Computed values

With DFT-r2SCAN, we obtain for an O atom (bonded to 1 In, 1 Ga and 1 Zn; 3.51 Å from the defect) at an O vacancy (charge 0; the missing O was bonded to 1 In and 3 Zn; nearest metals In at 1.5 Å, Zn at 2.0 Å, Zn at 2.1 Å, Zn at 2.2 Å and Ga at 3.9 Å) in amorphous InGaZnO4 (remark: such values missed their lab check; a learned potential made the glass) a quadrupole coupling C_Q of ¹⁷O of 5.96 MHz and a field-gradient asymmetry η of 0.51. With LAK on r²SCAN geometries, we obtain for an O atom (bonded to 1 In, 2 Ga and 1 Zn at 1.82 to 2.29 Å) in amorphous In-Ga-Zn-O (In:Ga:Zn = 2:3:1) (undefected host, quenched structure no. 2) (remark: such values missed their lab check; a learned potential made the glass) a quadrupole coupling C_Q of ¹⁷O of -3.45 MHz. With HSE06 on r²SCAN geometries, we obtain for an O atom (bonded to 1 In, 1 Ga and 1 Zn at 1.81 to 2.11 Å) in amorphous In-Ga-Zn-O (In:Ga:Zn = 2:2:1) (undefected host, quenched structure no. 3) (remark: such values missed their lab check; a learned potential made the glass) a quadrupole coupling C_Q of ¹⁷O of 4.78 MHz. Calculations on an O atom (bonded to 1 In and 3 Zn; 3.20 Å from the defect) at an O vacancy holding one H (charge -1; as H on metal; the missing O was bonded to 1 In and 2 Zn; nearest metals Zn at 1.8 Å, Zn at 2.0 Å, In at 2.2 Å, In at 3.2 Å and Zn at 3.3 Å) in amorphous In-Zn mixed oxide with a molar In-to-Zn ratio of 1:2 with HSE06 on r²SCAN geometries (remark: such values missed their lab check; a learned potential made the glass; it may ionize in a larger cell; metals trap two of the electrons, and in HSE06 such forms are almost never as stable as charge +1) yield a quadrupole coupling C_Q of ¹⁷O of -1.45 MHz. With DFT-r2SCAN, we obtain for an O atom (neighbours Ga at 1.82 Å (which has 4 O), Zn at 2.05 Å (4 O), Zn at 2.12 Å (5 O), In at 2.18 Å (5 O); 2.57 Å from the defect) at an O vacancy (charge 0; the missing O was bonded to 2 In and 1 Ga; nearest metals In at 1.7 Å, In at 1.8 Å, Ga at 2.4 Å, In at 3.0 Å and Ga at 3.4 Å) in amorphous In-Ga-Zn oxide (In:Ga:Zn = 3:2:1) (remark: such values missed their lab check; a learned potential made the glass; the sign means little, as η is near 1) a quadrupole coupling C_Q of ¹⁷O of 2.40 MHz and a field-gradient asymmetry η of 0.98. With DFT-r2SCAN, we obtain for an O atom (bonded to 2 Ga and 2 Zn at 1.87 to 2.06 Å) in amorphous In-Ga-Zn oxide (In:Ga:Zn = 2:1:2) (defect-free, quenched sample 3) (remark: such values missed their lab check; a learned potential made the glass) a quadrupole coupling C_Q of ¹⁷O of 2.46 MHz and a field-gradient asymmetry η of 0.77. Calculations on an O atom (bonded to 3 In and 1 Zn; 2.51 Å from the defect) at interstitial H (charge -1; as a hydroxyl; nearest metals Zn at 2.5 Å, Zn at 2.6 Å, Zn at 2.6 Å, In at 2.9 Å and In at 2.9 Å) in amorphous In-Ga-Zn-O (In:Ga:Zn = 5:1:3) with HSE06 on r²SCAN geometries (remark: such values missed their lab check; a learned potential made the glass; metals trap two of the electrons, and in HSE06 such forms are almost never as stable as charge +1; includes a lasting rearrangement of the glass) yield a quadrupole coupling C_Q of ¹⁷O of 1.87 MHz. With r²SCAN with semicore states, we obtain for an O atom (bonded to 2 In and 1 Ga at 1.80 to 2.14 Å) in amorphous In-Ga-Zn-O (In:Ga:Zn = 4:1:1) (undefected host, quenched structure no. 4) (remark: such values missed their lab check; a learned potential made the glass) a quadrupole coupling C_Q of ¹⁷O of 4.96 MHz. With LAK on r²SCAN geometries, we obtain for an O atom (bonded to 2 In and 1 Ga; 3.13 Å from the defect) at interstitial H (charge -1; as a hydroxyl; nearest metals Ga at 2.4 Å, In at 2.5 Å, In at 2.8 Å, Ga at 2.9 Å and Ga at 3.0 Å) in amorphous In-Ga mixed oxide with a molar In-to-Ga ratio of 1:2 (remark: such values missed their lab check; a learned potential made the glass; it may ionize in a larger cell; metals trap two of the electrons, and in HSE06 such forms are almost never as stable as charge +1) a quadrupole coupling C_Q of ¹⁷O of 4.67 MHz. Calculations on an O atom (bonded to 2 In, 1 Ga and 1 Zn at 1.94 to 2.22 Å) in amorphous In-Ga-Zn oxide (In:Ga:Zn = 2:1:1) (defect-free, quenched sample 1) with LAK on r²SCAN geometries (remark: such values missed their lab check; a learned potential made the glass; the sign means little, as η is near 1) yield a quadrupole coupling C_Q of ¹⁷O of -2.02 MHz. Calculations on an O atom (bonded to 3 In; 3.64 Å from the defect) at an O vacancy (charge 0; the missing O was bonded to 3 In and 1 Ga; nearest metals In at 1.9 Å, In at 2.2 Å, In at 2.5 Å, Ga at 3.1 Å and Ga at 3.5 Å) in amorphous In-Ga mixed oxide with a molar In-to-Ga ratio of 3:1 with LAK on r²SCAN geometries (remark: such values missed their lab check; a learned potential made the glass; it may ionize in a larger cell; includes a lasting rearrangement of the glass) yield a quadrupole coupling C_Q of ¹⁷O of 3.82 MHz. With HSE06 on r²SCAN geometries, we obtain for an O atom (bonded to 1 In and 3 Zn at 1.97 to 2.26 Å) in amorphous In-Zn oxide (In:Zn = 1:3) (defect-free, quenched sample 1) (remark: such values missed their lab check; a learned potential made the glass) a quadrupole coupling C_Q of ¹⁷O of -3.41 MHz.